Simulation summary

Crystal	Space group	Method	Remark	Formation energy per atom [eV per atom]
Al3B3N4Sb2	Amm2	PET-OMat-S (machine-learned potential)	doubtful: it includes the strain energy of another functional's geometry	-0.07